DFT results

| Formula | Space group | Case | Theory | Remark | Substitution energy [eV] |
|---|---|---|---|---|---|
| ZnCu2GeTe4 | I-42m | Ta at the Cu position (Ta_Cu), 1 of 8 replaced | r2SCAN | - | 2.1 |
| Al3GaP2Sb2 | Cm | Ge at the P position (Ge_P) (next to 2 Al and 2 Ga), 1 of 12 replaced | r2SCAN+SOC | doubtful | 1.5 |
| Sr2GeTe4 | Ama2 | I at the Te position (I_Te) (site 3 of 3), 1 of 16 replaced | vdW-DF3-opt2 | doubtful: it includes the strain energy of another functional's geometry | -0.5 |
| 1T-VSe2 | P-3m1 | S at the Se position (S_Se), 1 of 18 replaced | rVV10 | - | -0.5 |
| Cd3HgSe2Te2 | Cm | Sb substituting for Te (next to 2 Cd and 2 Hg), 1 in 8 | LDA | doubtful: it includes the strain energy of another functional's geometry | 1.1 |
| A15 SnTa3 | - | Au at the Sn position (Au_Sn), 1 of 8 replaced | GAM | - | 1.4 |
| zircon VScO4 | - | Re at the Sc position (Re_Sc), 1 of 6 replaced | r2SCAN | doubtful | 8.7 |
| VTaO5 | Pnma | Pd at the vanadium position (Pd_V), 1 of 4 replaced | r2SCAN | - | 11.6 |
| Mo2Zn3O9 | P2_1/m | Ag at the Mo position (Ag_Mo) (site 2 of 2), 1 of 4 replaced | r2SCAN | - | 13.9 |
| TiIn3Y3S8 | R-3m | Se at the S position (Se_S) (5-fold site), 1 of 16 replaced | HSE06 | doubtful: it includes the strain energy of another functional's geometry | 0.2 |
| Ba6Pt2PdAu | R3 | Cu substituting for Pt (site 1 of 2), 1 in 6 | PBEsol | - | 1.7 |
| LaPdSi | P63/mmc | As substituting for Si, 1 in 8 | PBEsol | - | -1.0 |
| As3Se2 | R-3m | P substituting for As (3-fold site), 1 in 21 | HSE06+D3(BJ) | - | 0.2 |
| A15 PtV3 | Pm-3n | Cu at the Pt position (Cu_Pt), 1 of 8 replaced | r2SCAN | - | 2.0 |
| Al3PdRh2 | P4/mmm | Ni at the Pd position (Ni_Pd), 1 of 4 replaced | r2SCAN | - | 0.6 |
| Y4SiSb2 | I-42d | Pb at the Sb position (Pb_Sb), 1 of 8 replaced | PBEsol | - | 1.1 |